First-principles data

[DFT (LDA)] MnSnO3 (space group R3c): net spin moment = 0.00 Bohr magnetons per atom
[DFT-r2SCAN] Re3Se5S, free-standing 2D crystal: net spin moment = 0.25 Bohr magnetons per atom
[DFT-r2SCAN] strontium tungsten vanadium oxide (Sr3WV2O9) (space group P63/mmc, no. 194): net spin moment = 0.00 Bohr magnetons per atom
[DFT-HSE06] magnesium manganese fluoride (MgMnF4) (space group Cmmm, no. 65), +3% axial strain in the [010] direction: net spin moment = 0.83 Bohr magnetons per atom
[DFT-r2SCAN] CoNiCu2 intermetallic (space group Pmm2, no. 25), +1.5% axial strain in the [001] direction: net spin moment = 0.58 Bohr magnetons per atom
[DFT-r2SCAN] WCo2 intermetallic (space group P-3m1, no. 164), in the unit cell of WMo2: net spin moment = 1.18 Bohr magnetons per atom
[DFT-r2SCAN] Na2NiVF7 (space group Imma): net spin moment = 0.00 Bohr magnetons per atom
[r2SCAN+rVV10] cesium iron bromide (CsFeBr4) (space group P4/mmm, no. 123): net spin moment = 0.00 Bohr magnetons per atom
[DFT-PBE] copper aluminum chromium sulfide (CuAlCr4S8) (space group F-43m, no. 216), at p = 4 GPa: net spin moment = 0.86 Bohr magnetons per atom
[revPBE] HfCo3Al2 (space group P6/mmm): net spin moment = 0.15 Bohr magnetons per atom
[LAK] ruthenium niobium oxide (RuNbO4) (space group Cmmm, no. 65): net spin moment = 0.18 Bohr magnetons per atom
[DFT-PBEsol] PtFe intermetallic (space group R-3m, no. 166), -3% (0001) biaxial strain, out-of-plane dimension fixed (remark: not the ground state): net spin moment = 0.00 Bohr magnetons per atom [measured: unstrained PtFe (L1_0, P4/mmm): saturation moment per atom 1.7 μB (approximate value, magnetometry)]
[DFT-PBEsol] MnFePtCo5 (space group Pmmm), +2% uniaxial strain along [010]: net spin moment = 1.75 Bohr magnetons per atom
[WC] CoPt intermetallic (space group P63/mmc, no. 194), alternating spin-up and spin-down (10-10) planes: net spin moment = 0.00 Bohr magnetons per atom [measured: CoPt (tetragonal, P4/mmm): saturation moment per atom 1.18 μB (low temperature)]
[PW91] manganese ruthenium niobium oxide (Mn2RuNbO6) (space group R3, no. 146) (remark: not the ground state): net spin moment = 0.90 Bohr magnetons per atom
[DFT-PBE] scandium iron germanide (ScFeGe) (space group P-62m, no. 189), -0.8% axial strain in the [0001] direction: net spin moment = 0.59 Bohr magnetons per atom